First-principles data

crystal  case  functional  remark  result
α-cristobalite SiO2(101) with a single-silanol surface concentration of 4.9 × 10¹⁴ cm⁻²  reaction O-SiH2(NHtBu)* + OH → O-SiH(NHtBu)* + H2O (hydrogen abstraction by a radical; following O-H* + SiH2(NHtBu)2 → O-SiH2(NHtBu)* + tBuNH2; the grafted Si is bonded to one O of the surface), in-plane supercell area of 1.63 nm²  HSE06-D3(BJ)//r²SCAN+rVV10 with a ωB97M-V cluster correction  not checked against measurements  reaction energy from separated reactants to separated products -1.14 eV; net energy change for adsorption plus surface reaction, starting from separated reactants and excluding product desorption -1.25 eV; energy of desorption of the volatile reaction product 0.10 eV
process Hf(NH2)Br3(a) → Hf(HBr)(NH)Br2(a) at the Hf/N-terminated HfN(100) surface  -  r²SCAN+rVV10//rev-vdW-DF2  this method puts whole depositions too far uphill  energy change of the surface reaction, each species adsorbed on its own 3.01 eV
the reaction WOF4* + Si* → WOF3* + SiF* on Si-terminated tetragonal WSi2(112) precovered with 12.9 O per nm²  1.24 nm² cell  rev-vdW-DF2  this method puts whole depositions too far uphill; the surface itself rearranges; it may split as it lands; the layer rearranges into a higher form than its reference, and a lower one may exist; may include a further rebuilding of the surface  energy change of the surface reaction, each species adsorbed on its own -0.30 eV
the reaction acac* → CH3C(CH)O* + CH3CO* on Al-terminated NiAl(100)  acac: acetylacetonate  optB88-vdW//rev-vdW-DF2  not checked against measurements  energy change of the surface reaction, each species adsorbed on its own -0.53 eV
the reaction cyclo[CCHCHCHCH]* → CHCHCHCHC* on Si/Ti-terminated C54-TiSi2(131) (axes a < b < c)  -  RPBE//rev-vdW-DF2  not checked against measurements  energy change of the surface reaction, each species adsorbed on its own 0.66 eV
Si3H8(ads) → SiH3SiH2(ads) + SiH3(ads) on Mo3Si(110) (Si termination, Br precoverage 7.4 nm⁻²)  in-plane cell area 1.35 nm²  RPBE//rev-vdW-DF2  not checked against measurements; it may split as it lands; the layer rearranges into a higher form than its reference, and a lower one may exist; an adsorbed state may be short-lived  energy change of the surface reaction, each species adsorbed on its own 2.04 eV
amorphous ZnSnO3  reaction Zn-O + H2O → Zn-OH + H-O of one molecule with one Zn-O bond, lowest found in a search over such bonds  rev-vdW-DF2 on r²SCAN+rVV10 geometries  the same calculation in r2SCAN+rVV10 missed its lab check on reaction energies; a learned potential made the glass; the search is unsure in glasses with a metal; the attacked bond doesn't fully break  reaction energy ΔE referenced to the isolated molecule and the bare glass, negative if favorable -0.20 eV
a-Si3N4 with 4.3 NH2/nm² and 4.3 NH/nm²  etch step (*N)3SiF + HF(g) + HF(g) → (*N)2SiF2 + *NH + HF(g) (HF breaking the Si-N back bond, with a second HF as the proton's relay), Si site, starting coordination 1 F (1.61 Å) + 3 N (1.74, 1.74, 1.75 Å), rupture of the 1.74 Å bond, lateral cell area 1.16 nm²  rev-vdW-DF2//r²SCAN+rVV10  not checked against measurements; its edge-sharing tetrahedra may be unusually reactive; one patch of a glass that a learned potential made; one site of one small amorphous model; the surface is metastable, as it has a lower form  reaction energy from separated reactants to separated products -1.03 eV; energy of reaction from infinitely separated reactants to surface-bound products prior to desorption -1.42 eV; E_des of the gaseous product 0.39 eV
reaction Ni(tmeda)Cl2* → Ni(CH3N(CH2)CH2CH2N(CH3)CH3)Cl2* + H* on Al-terminated Ni2Al3(10-11)  tmeda: tetramethylethylenediamine  optB88-vdW//rev-vdW-DF2  this method puts whole depositions too far uphill  energy change of the surface reaction, each species adsorbed on its own -0.32 eV
the reaction cyclo[CH(SiCl)CHCHCHCH]* → cyclo[CH(Si)CHCHCHCH]* + Cl* on Si/Ti-terminated Ti5Si3(0001)  -  rev-vdW-DF2  not checked against measurements; the program warned about an electronic state  energy change of the surface reaction, each species adsorbed on its own -1.25 eV
SiCl2-elimination step cyclo[C(CH2CH3)(SiCl2)CHCHCHCH]* → (EtCp)* + SiCl2* on a Ni/Si-terminated NiSi(010) slab (cell axes ordered b < a < c)  -  RPBE//rev-vdW-DF2  not checked against measurements; may include a sideways shift of the top layer, which this method favours  energy change of the surface reaction, each species adsorbed on its own -0.33 eV
reaction Ta(NH2)Cp(CO)3* → TaCp(CO)3* + NH2* on N-terminated ε-TaN(10-11)  -  rev-vdW-DF2  this method puts whole depositions too far uphill  energy change of the surface reaction, each species adsorbed on its own -1.70 eV
conversion of adsorbed CH2CCH and adsorbed oxygen into adsorbed CHCCH and adsorbed OH on Rh(100)  -  rev-vdW-DF2  not checked against measurements  energy change of the surface reaction, each species adsorbed on its own 0.18 eV
*HCOOH → *COOH + *H on Ru(0001) predosed with oxygen to 9.8 atoms nm⁻²  in-plane cell area 1.02 nm²  RPBE//rev-vdW-DF2  not checked against measurements  energy change of the surface reaction, each species adsorbed on its own 0.33 eV
the reaction cyclo[CH(SiH3)CHCHCHCH]* → (Cp)* + SiH3* on Si-terminated ZrSi2(021) (axes c < a < b)  -  rev-vdW-DF2  not checked against measurements  energy change of the surface reaction, each species adsorbed on its own -0.75 eV
amorphous GeS2  reaction Ge-S + HBr → Ge-Br + H-S of one molecule with one Ge-S bond, at one 2.21 Å bond picked for a low transition state, with the attacked Ge bonded to 4 S, and the leaving S to 2 Ge at an angle of 99° to the bond  r²SCAN+rVV10  this method missed its lab check on reaction energies; a learned potential made the glass; the attacked bond doesn't fully break  reaction energy ΔE referenced to the isolated molecule and the bare glass, negative if favorable -0.21 eV
Si(110), with one F on each top Si atom  etch step (*Si)(*SiF)2SiF + Cl(g) → (*Si)(*SiF)SiClF + *SiF• (Cl• breaking the Si-Si chain bond), 1.25 nm² cell  RPBE//r²SCAN+rVV10  not checked against measurements; other bonds change too; without the halogen atom's spin-orbit coupling  ΔE (separated reactants → product) -0.25 eV
dissociation of adsorbed Cp into adsorbed cyclo[CCHCHCHCH] and an adsorbed H atom on Cu(111)  -  r²SCAN+rVV10//rev-vdW-DF2  not checked against measurements  energy change of the surface reaction, each species adsorbed on its own 1.08 eV
amorphous SiOCN with 11% H (modelled as Si40O40N18C10H14)  reaction Si-N + HBr → Si-Br + H-N of one molecule with one Si-N bond, at one 1.74 Å bond picked as typical, with the attacked Si bonded to 3 O and 1 N, and the leaving N to 1 H and 2 Si at angles of 107° and 139° to the bond  r²SCAN on r²SCAN+rVV10 geometries  the same calculation in r2SCAN+rVV10 missed its lab check on reaction energies; the glass is a bond-switching model; the attacked bond doesn't fully break  reaction energy ΔE referenced to the isolated molecule and the bare glass, negative if favorable 1.37 eV
H-covered GaN(0001)-(2×2) surface with N adatoms  reaction NH2(g) + H* → NH3(g) (abstraction by a radical) at a surface N adatom, A = 1.05 nm² per surface cell  r²SCAN+rVV10  not checked against measurements  reaction energy from separated reactants to separated products 0.04 eV
reaction CO* → C* + O* on Al-terminated γ-TiAl(110) precovered with 17.5 Al per nm²  in-plane cell area 1.37 nm²  optB88-vdW//rev-vdW-DF2  not checked against measurements  energy change of the surface reaction, each species adsorbed on its own -1.86 eV
the reaction CH2C(O)CHC(CH)O* → CHC(O)CHC(CH)O* + H* on Ir(100)  -  RPBE//rev-vdW-DF2  not checked against measurements  energy change of the surface reaction, each species adsorbed on its own -0.14 eV
amorphous SiO_x (x = 1.75) in a supercell of composition Si40O70  reaction Si-O + HCl → Si-Cl + H-O of one molecule with one Si-O bond, at one 1.64 Å bond picked for a low product, with the attacked Si bonded to 3 O and 1 Si, and the leaving O to 2 Si at an angle of 139° to the bond  r²SCAN on r²SCAN+rVV10 geometries  the same calculation in r2SCAN+rVV10 missed its lab check on reaction energies; the glass is a bond-switching model  reaction energy ΔE referenced to the isolated molecule and the bare glass, negative if favorable -0.07 eV
elementary step CH3CH(CH2)CH3* → CH3C(CH2)CH3* + H* on the Al/Cu-terminated θ-CuAl2(101) surface  -  r²SCAN+rVV10//rev-vdW-DF2  not checked against measurements  energy change of the surface reaction, each species adsorbed on its own 0.52 eV